crystal  functional  remark  result
AgMg(110) deposited on CaF2(111)  r²SCAN+rVV10  this method failed a lab check: a work of adhesion's change between two substrates  interface separation energy 0.50 J m-2; work of adhesion (limited to the metal's work of cohesion) 0.50 J m-2; contact angle (CA) 123 deg
cubic ZnS(110)/chalcopyrite AgGaTe2(101) junction  r²SCAN+rVV10  -  work of separation per unit area 0.29 J m-2; shortest film–substrate distance 2.59 Å; interface dipole barrier 0.01 eV
cubic LaP(100)/trigonal Te(10-10) junction  r²SCAN+rVV10  -  work of separation per unit area 0.56 J m-2; shortest film–substrate distance 2.44 Å; interface dipole barrier -0.88 eV
tetragonal WSi2(001)/β-W(100) junction  r²SCAN+rVV10  -  work of separation per unit area 5.18 J m-2; shortest film–substrate distance 2.42 Å; CPD -0.50 eV
cubic ErNiSb(110)/tetragonal AgInS2(101) junction  r²SCAN+rVV10  -  work of separation per unit area 1.69 J m-2; shortest film–substrate distance 2.24 Å; interface dipole barrier -1.35 eV
cubic TaN(100)/tetragonal MnAl(001) junction  r²SCAN+rVV10  -  work of separation per unit area 2.46 J m-2; shortest film–substrate distance 2.03 Å; CPD -0.84 eV
rhombohedral BaTiO3(11-20)/rhombohedral SmSI(0001) junction  r²SCAN+rVV10  -  work of separation per unit area 0.27 J m-2; shortest film–substrate distance 3.30 Å; interface dipole barrier 0.16 eV
rock-salt LiH(100)/spinel Co3O4(100) junction  r²SCAN+rVV10  -  work of separation per unit area 1.56 J m-2; shortest film–substrate distance 1.50 Å; interface dipole barrier -0.55 eV
cubic GeTe(110)/orthorhombic BaSiO3(001) junction  r²SCAN+rVV10  -  work of separation per unit area 0.44 J m-2; shortest film–substrate distance 1.95 Å; interface dipole barrier 1.87 eV
1T-PdTe2(0001)/L10 MnPt(110) junction  r²SCAN+rVV10  -  work of separation per unit area 2.00 J m-2; shortest film–substrate distance 2.65 Å; CPD 0.31 eV
Cmce LaOS(111) on Pnma BaBr2(001)  r²SCAN+rVV10  -  work of separation per unit area 0.53 J m-2; shortest film–substrate distance 2.62 Å; interface dipole barrier -0.69 eV
rhombohedral BaTiF6(11-20)/tetragonal CdAs2(100) junction  r²SCAN+rVV10  -  work of separation per unit area 0.24 J m-2; shortest film–substrate distance 2.43 Å; interface dipole barrier -0.08 eV
B2 TbMg(110)/rhombohedral Ga2O3(01-12) junction  r²SCAN+rVV10  this method failed a lab check: work of separation  work of separation per unit area 2.68 J m-2
Pm-3m TmIn3(100) on P21/c TaON(11-1)  r²SCAN+rVV10  this method failed a lab check: work of separation  work of separation per unit area 1.76 J m-2
I41md TaAs(103) on R-3m PtCoO2(01-12)  r²SCAN+rVV10  -  work of separation per unit area 1.58 J m-2; shortest film–substrate distance 1.87 Å; CPD -0.17 eV
rock-salt LuN(100)/tetragonal SrTiN2(001) junction  r²SCAN+rVV10  -  work of separation per unit area 0.72 J m-2; shortest film–substrate distance 2.52 Å; interface dipole barrier 1.36 eV
hexagonal Mg(0001)/trigonal Pd3P2S8(0001) junction  r²SCAN+rVV10  this method failed a lab check: work of separation  work of separation per unit area 0.66 J m-2
perovskite GdScO3(100)/β-Ba2TiO4(10-1) junction  r²SCAN+rVV10  -  work of separation per unit area 1.69 J m-2; shortest film–substrate distance 2.04 Å; interface dipole barrier 1.27 eV
orthorhombic Ge2ON2(010)/cubic PbSe(100) junction  r²SCAN+rVV10  -  work of separation per unit area 0.89 J m-2; shortest film–substrate distance 2.28 Å; interface dipole barrier 1.39 eV
monoclinic HfSe3(001)/α-B6O(01-12) junction  r²SCAN+rVV10  -  work of separation per unit area 1.23 J m-2; shortest film–substrate distance 2.09 Å; interface dipole barrier -0.02 eV
hexagonal Ti5Si3(10-10)/rhombohedral GaF3(01-12) junction  r²SCAN+rVV10  this method failed a lab check: work of separation  work of separation per unit area 2.77 J m-2
γ-Bi2MoO6(110)/cubic CsPbCl3(100) junction  r²SCAN+rVV10  -  work of separation per unit area 0.43 J m-2; shortest film–substrate distance 2.48 Å; interface dipole barrier 0.62 eV
TiN(001) deposited on bixbyite-structured In2O3(110)  r²SCAN+rVV10  this method failed a lab check: a work of adhesion's change between two substrates  interface separation energy 1.86 J m-2; work of adhesion (limited to the metal's work of cohesion) 1.86 J m-2; contact angle (CA) 87 deg
orthorhombic Ti3B4(001)/tetragonal ZnSnAs2(101) junction  r²SCAN+rVV10  this method failed a lab check: work of separation  work of separation per unit area 2.22 J m-2